First-principles data

3C-SiC [F4̄3m], vacancy-mediated B diffusion on the C sublattice, path: the lowest for long-range travel, charge +1
functional: hybrid DFT (HSE06)
remark: not checked against measurements
minimum eigenvalue of ΔP_ij = P_ij(saddle) − ⟨P_ij(ground state)⟩, averaged over orientations, P being the elastic dipole tensor (positive for expansion): -10.6 eV
middle principal value of the elastic dipole difference between the transition state and the orientational average of the ground state, positive for expansion: -4.3 eV
highest principal value of the activation elastic dipole tensor (saddle point minus orientation-averaged ground state, positive for expansion): 29.2 eV

monoclinic HfO₂, interstitial Ag diffusion, path: the lowest for long-range travel, charge +1
functional: DFT (r2SCAN)
remark: a rival form or path lies close; not checked against measurements
minimum eigenvalue of ΔP_ij = P_ij(saddle) − ⟨P_ij(ground state)⟩, averaged over orientations, P being the elastic dipole tensor (positive for expansion): 1.2 eV
middle principal value of the elastic dipole difference between the transition state and the orientational average of the ground state, positive for expansion: 10.7 eV
highest principal value of the activation elastic dipole tensor (saddle point minus orientation-averaged ground state, positive for expansion): 16.0 eV

β-Ga2O3 [C2/m], Ni migration by the interstitial mechanism, path: the lowest for long-range travel along one line, charge +1
functional: hybrid DFT (HSE06)
remark: a rival form or path lies close; the supercell may bias an open shell's anisotropy; not checked against measurements
minimum eigenvalue of ΔP_ij = P_ij(saddle) − ⟨P_ij(ground state)⟩, averaged over orientations, P being the elastic dipole tensor (positive for expansion): -4.4 eV
middle principal value of the elastic dipole difference between the transition state and the orientational average of the ground state, positive for expansion: -1.1 eV
highest principal value of the activation elastic dipole tensor (saddle point minus orientation-averaged ground state, positive for expansion): 3.6 eV

Si, interstitial Sn diffusion, path: the lowest for long-range travel, charge +2
functional: hybrid DFT (HSE06)
remark: the same calculation in r2SCAN missed its lab check
minimum eigenvalue of ΔP_ij = P_ij(saddle) − ⟨P_ij(ground state)⟩, averaged over orientations, P being the elastic dipole tensor (positive for expansion): -4.9 eV
middle principal value of the elastic dipole difference between the transition state and the orientational average of the ground state, positive for expansion: -4.9 eV
highest principal value of the activation elastic dipole tensor (saddle point minus orientation-averaged ground state, positive for expansion): 5.3 eV

C [Fd-3m], Sn migration by the vacancy mechanism, path: the lowest for long-range travel, on C's site, paired with a vacancy of C, charge -2
functional: DFT-PBEsol
remark: depends on the cell's size; the same calculation in r2SCAN missed its lab check
minimum eigenvalue of ΔP_ij = P_ij(saddle) − ⟨P_ij(ground state)⟩, averaged over orientations, P being the elastic dipole tensor (positive for expansion): -26.5 eV
middle principal value of the elastic dipole difference between the transition state and the orientational average of the ground state, positive for expansion: 28.5 eV
highest principal value of the activation elastic dipole tensor (saddle point minus orientation-averaged ground state, positive for expansion): 47.1 eV